{"compound": "AlInCO(11-20) surface", "space_group": "P3m1", "system": "5.2 Å thick film", "method": "DFT-PBEsol", "surface formation energy [J/m²]": 0.86}
{"compound": "RhCo(10-10) surface", "space_group": "R-3m", "system": "4.6 Å thick film", "method": "DFT-PBE", "surface formation energy [J/m²]": 2.15}
{"compound": "vacancy-ordered double perovskite cesium hexachloromolybdate(IV)", "system": "(111)-oriented surface, 18.4 Å thick film", "method": "MACE-MPA-0 (machine-learned potential)", "surface formation energy [J/m²]": 0.05}
{"compound": "W3GeSi5(010) surface", "space_group": "Imm2", "system": "19.5 Å thick film", "method": "DFT-PBE", "surface formation energy [J/m²]": 2.69}